Simulation summary

L21 ScCu2Al; r²SCAN; reflectance at 450 nm 35 %; reflectance at 550 nm 50 %; reflectance at 633 nm 58 %; reflectance at 650 nm 59 %